Simulation summary

formula; space group; system; functional; computed band gap [eV]
Y3AgZn2(110) surface; P4/mmm; 10.0 Å thin film; HISS; 0.0